DFT results

alpha-quartz silicon dioxide, Ge_Si-S_O associate, charge +1, spin 1/2, about C1 symmetry, nucleus: O with 2 Si at 1.62 to 1.63 Å, 3.04 Å from the atom with the most spin; HSE06 hybrid DFT; net p spin on the atom (in its PAW sphere) 0.022 electrons
θ-aluminium oxide in C2/m, F_O-Ga_Al associate, charge 0, spin 1/2, on the Al site with 4 O at a mean 1.77 Å and the O site with 3 Al at a mean 1.83 Å, about Cs symmetry, nucleus: O with 1 Ga at 1.89 Å and 3 Al at 1.89 to 1.92 Å, 1.89 Å from the atom with the most spin; HSE06 hybrid DFT (remark: this charge is never the stable one); net p spin on the atom (in its PAW sphere) 0.066 electrons
o-hafnium dioxide in Pca2₁, La_Hf center, charge +2, spin 3/2, about C1 symmetry, nucleus: O with 1 O at 2.08 Å and 4 Hf at 2.20 to 2.32 Å, 6.33 Å from the atom with the most spin; HSE06 hybrid DFT (remark: a lower, rearranged state exists; the ground state is unsure; the defect's images may have set the spin's place; the electron may be partly the host's own); net p spin on the atom (in its PAW sphere) 0.340 electrons
beta-gallia in C2/m, Fe_Ga-S_O associate, charge 0, spin 5/2, on the O site with 3 Ga at a mean 1.91 Å and the Ga site with 6 O at a mean 2.00 Å, about C1 symmetry, nucleus: O with 3 Ga at 1.86 to 2.10 Å and 1 Fe at 2.01 Å, 2.01 Å from the atom with the most spin; HSE06 hybrid DFT; net p spin on the atom (in its PAW sphere) 0.073 electrons
aluminum nitride (AlN), Y_Al-V_N associate, charge -1, spin 1, about Cs symmetry, nucleus: N with 4 Al at 1.88 to 1.91 Å, 4.2 Å from the atom with the most spin, mean of 2 alike; HSE06 hybrid DFT (remark: the ground state is unsure); net p spin on the atom (in its PAW sphere) 0.018 electrons
HfZrO4 in Pc, Y on Hf's site, polar orthorhombic phase, Hf and Zr in alternate (001) planes, charge +1, spin 1, about C1 symmetry, nucleus: O with 2 Zr at 2.06 to 2.36 Å, 1 Hf at 2.17 Å and 1 O at 2.29 Å, 2.8 Å from the atom with the most spin; HSE06 hybrid DFT (remark: a lower, rearranged state exists; the defect's images may have set the spin's place); net p spin on the atom (in its PAW sphere) 0.347 electrons
HfSiO4 in I41/amd, La on Hf's site next to a vacancy of O, charge +2, spin 1/2, about C1 symmetry, nucleus: O with 1 Si at 1.65 Å and 2 Hf at 2.16 to 2.28 Å, 2.28 Å from the atom with the most spin; HSE06 hybrid DFT (remark: the defect's images may have set the spin's place); net p spin on the atom (in its PAW sphere) 0.262 electrons
monoclinic ZrO2 in P21/c, C on O's site next to La on Zr's site, charge 0, spin 1/2, on the O site with 4 Zr at a mean 2.21 Å, about C1 symmetry, nucleus: O with 4 Zr at 2.13 to 2.39 Å, 2.63 Å from the atom with the most spin; HSE06 hybrid DFT; net p spin on the atom (in its PAW sphere) 0.017 electrons
wurtzite GaN in P63mc, Mn on Ga's site next to interstitial Li, charge +1, spin 2, about C1 symmetry, nucleus: N with 1 Li at 1.93 Å, 3 Ga at 1.95 to 1.99 Å and 1 Mn at 2.13 Å, 2.13 Å from the atom with the most spin; HSE06 hybrid DFT; net p spin on the atom (in its PAW sphere) 0.025 electrons
magnesia (MgO), Na_Mg-V_Mg associate, charge 0, spin 3/2, about Cs symmetry, nucleus: O with 6 Mg at 2.07 to 2.14 Å, 5.83 Å from the atom with the most spin; HSE06 hybrid DFT; net p spin on the atom (in its PAW sphere) 0.029 electrons
hexagonal La2O3 in P-3m1, N on O's site next to a vacancy of La, charge -3, spin 1/2, on the O site with 6 La at a mean 2.73 Å, about C1 symmetry, nucleus: N with 5 La at 2.42 to 2.77 Å, part of the defect and with the most spin; HSE06 hybrid DFT; net p spin on the atom (in its PAW sphere) 0.540 electrons
cubic yttrium(III) oxide in Ia-3, Zn_Y center, charge +1, spin 1, on the Y site with 6 O at a mean 2.28 Å, about C2 symmetry, nucleus: O with 1 Zn at 2.17 Å and 3 Y at 2.32 to 2.38 Å, 2.94 Å from the atom with the most spin, mean of 2 alike; HSE06 hybrid DFT (remark: a lower, rearranged state exists); net p spin on the atom (in its PAW sphere) 0.069 electrons
zircon (ZrSiO₄), N_O center, charge +3, spin 1, about C1 symmetry, nucleus: O with 1 N at 1.29 Å, 1 Si at 1.77 Å and 1 Zr at 2.71 Å, 1.29 Å from the atom with the most spin; HSE06 hybrid DFT (remark: this charge is never the stable one; a lower, rearranged state exists); net p spin on the atom (in its PAW sphere) 0.219 electrons
β-silicon nitride, B_Si-Mg_Si associate, charge 0, spin 1/2, about C1 symmetry, nucleus: N with 1 N at 1.44 Å, 1 Si at 1.85 Å and 1 Mg at 2.06 Å, with the most spin; HSE06 hybrid DFT; net p spin on the atom (in its PAW sphere) 0.508 electrons
BN in F-43m, Ti on B's site, charge 0, spin 1/2, about D2d symmetry, nucleus: N with 3 B at 1.52 to 1.53 Å and 1 Ti at 1.85 Å, 1.85 Å from the atom with the most spin, mean of 4 alike; HSE06 hybrid DFT; net p spin on the atom (in its PAW sphere) -0.007 electrons